When SrCaSn₂O₆ in Fm3̄m, no. 225 is calculated with PBEsol, the isotropic Poisson ratio (VRH) is 0.260, the longitudinal sound speed in the polycrystalline material is 6.974 km/s, the transverse acoustic velocity v_T in polycrystalline form is 3.975 km/s and the θ_D from elastic constants is 556.8 K.

When full-Heusler Ru₂TiSn (at the lattice parameters of Ru₂FeSn) is calculated with PBEsol, the isotropic Poisson ratio (VRH) is 0.291, the longitudinal sound speed in the polycrystalline material is 6.492 km/s, the transverse acoustic velocity v_T in polycrystalline form is 3.526 km/s and the θ_D from elastic constants is 479.9 K.